Calculated properties

Task: estimate the r²SCAN result for the (110) surface of KSr3Ti2Ta2O12 (P-4m2).
Answer: surface energy 1.23 J/m²

Q: What does r2SCAN+rVV10 give for the SnSb₂(110) surface (Cmmm, orthorhombic)?
A: The surface energy is 0.54 J/m².

Q: What does r²SCAN give for the (10-10) surface of Sc2In3Al3S12 (P312) (remark: may be polar)?
A: The surface energy is 0.50 J/m².

Task: estimate the r²SCAN result for the TlTa₃O₈F₂(010) surface (Cmmm, orthorhombic).
Answer: surface energy 1.48 J/m²

Q: What does r²SCAN give for the LaFe₆Pt₂InSb₂₄(01-12) surface (R-3, rhombohedral) (non-spin-polarized) (remark: may be polar)?
A: The surface energy is 0.97 J/m².

Task: estimate the PBEsol result for the Y₃SiSe₂(001) surface (I4/mmm, tetragonal).
Answer: surface energy 0.48 J/m²

Q: What does r2SCAN+rVV10 give for the (120) surface of MgI2 (Ibam) (remark: perhaps lowered by a distortion)?
A: The surface energy is 0.09 J/m².

Task: estimate the r²SCAN result for the CdIn₂Sn(221) surface (P4/mmm, tetragonal).
Answer: surface energy 0.35 J/m²

Task: estimate the r2SCAN+rVV10 result for a (20-1) slab of (C₂H₆)(CH₄)(HCl)₂(PBrF₂) (P-1, triclinic) (remark: perhaps lowered by a distortion).
Answer: surface energy 0.08 J/m²

Q: What does r²SCAN give for the (010) surface of BaPd (Cmcm)?
A: The surface energy is 0.33 J/m².

Task: estimate the r²SCAN result for the famatinite Cu₃SbS₄(112) surface (I-42m, tetragonal).
Answer: surface energy 0.33 J/m²

Task: estimate the r²SCAN result for the YMg₃Sb₅Se₆S₆(11-1) surface (Cm, monoclinic).
Answer: surface energy 0.28 J/m²

Task: estimate the r²SCAN result for the ZnGa₂SnP₄(112) surface (I-42m, tetragonal) (remark: may be polar).
Answer: surface energy 1.02 J/m²

Q: What does r²SCAN give for the In₃Sn₃Sb₂(110) surface (P-4m2, tetragonal)?
A: The surface energy is 0.50 J/m².

Task: estimate the r2SCAN+rVV10 result for the (001) surface of MgBr2·6H2O (C2/m).
Answer: surface energy 0.23 J/m²

Q: What does r²SCAN give for the Fe₄CoGa₂(0001) surface (R-3m, rhombohedral)?
A: The surface energy is 1.65 J/m².

Q: What does r²SCAN give for the Sr₂CeO₄(101) surface (Pnma, orthorhombic)?
A: The surface energy is 0.69 J/m².

Task: estimate the r²SCAN result for the orthorhombic CoTe₂(110) surface.
Answer: surface energy 0.56 J/m²

Q: What does r²SCAN give for the La₃Ti₂Ge₄N₁₁(201) surface (P4bm, tetragonal) (remark: may be polar)?
A: The surface energy is 1.62 J/m².

Task: estimate the r²SCAN result for the (101) surface of KInTe (Pnma).
Answer: surface energy 0.18 J/m²

Q: What does r2SCAN+rVV10 give for the CsIn₃F₆(211) surface (Fm-3m, cubic) (remark: perhaps lowered by a distortion)?
A: The surface energy is 0.12 J/m².

Q: What does r²SCAN give for the BeAl₂Ta₂O₉(01-12) surface (R-3c, rhombohedral)?
A: The surface energy is 1.42 J/m².

Q: What does r²SCAN give for the TiZn₂In(221) surface (P4/mmm, tetragonal)?
A: The surface energy is 1.49 J/m².

Q: What does r²SCAN give for the Ca₂Cu₃Zn₁₄(11-20) surface (R-3m, rhombohedral)?
A: The surface energy is 1.11 J/m².

Task: estimate the r2SCAN+rVV10 result for the MgBe₄TeSe₄(120) surface (I-4, tetragonal).
Answer: surface energy 0.62 J/m²

Q: What does r2SCAN+U give for the ordered W₀.₅Mo₀.₅O₃(01-15) surface (R3, rhombohedral) (remark: may be polar)?
A: The surface energy is 0.92 J/m².

Q: What does r2SCAN+rVV10 give for the B₂P₂H₇F₃(110) surface (P1, triclinic)?
A: The surface energy is 0.11 J/m².

Q: What does r²SCAN give for the V₂Mn₅Co₂Al₃(100) surface (Immm, orthorhombic)?
A: The surface energy is 2.21 J/m².

Task: estimate the r²SCAN result for the CaTm₅MgS₈(110) surface (Immm, orthorhombic).
Answer: surface energy 0.62 J/m²

Q: What does r²SCAN give for the ordered Ge₀.₅Si₃.₅As₃(201) surface (C2/m, monoclinic)?
A: The surface energy is 0.19 J/m².

Q: What does r²SCAN give for the (100) surface of CoAl5Te3O18 (P42nm) (no spin)?
A: The surface energy is 1.72 J/m².

Task: estimate the r2SCAN+rVV10 result for the (100) surface of TeSeO4 (P42/n).
Answer: surface energy 0.58 J/m²